Within HSE06 on r2SCAN+rVV10 geometries, orthorhombic HfO<sub>2</sub> (Pca21, No. 29) with 6.25% of its cations replaced by La, one (001) cation plane being filled before the adjacent one is started, and 1.56% of its O sites left vacant to balance the charge (polar–spacer layer exchange pathway, uniform ferroelectric switching in a Hf<sub>30</sub>La<sub>2</sub>O<sub>63</sub> supercell at zero stress) (remark: not checked against measurements; may be too low, as this method's own top may lie elsewhere) is found to have a switching barrier of 40.4 meV per formula unit. Within r2SCAN meta-GGA, Pca2₁ ZrO<sub>2</sub> with Y on 3.12% and Ta on 3.12% of the cation sites (stress-free, one Zr<sub>30</sub>YTaO<sub>64</sub> SQS, homogeneous ferroelectric reversal along the tetragonal-mediated path) (remark: not checked against measurements) is found to have a switching barrier of 37.6 meV per formula unit, an energy of the reversed state relative to the start, with the dopants left in place of -1.8 meV per formula unit and a spontaneous polarization (half the charge switched along c) of 51.2 μC/cm². the polar o-phase of ZrO<sub>2</sub> (Pca2₁) ((001)-oriented layer strained biaxially by +3%, whole-crystal polarization flip in which oxygen goes through the planes of metal atoms, by way of Pbcm) was studied in r2SCAN meta-GGA (remark: not checked against measurements), where its switching barrier equals 168.4 meV per formula unit and its spontaneous polarization (half the charge switched along c) equals 75.9 μC/cm². Within DFT (PBEsol), wurtzite GaN with Sc on 50% of the cation sites, with the dopants filling whole columns along c (stress-free, Ga24Sc24N48 cell, uniform polarization reversal through the layered hexagonal structure) (remark: not checked against measurements) is found to have a switching barrier of 69.1 meV per formula unit and an energy of the reversed state relative to the start, with the dopants left in place of -0.1 meV per formula unit.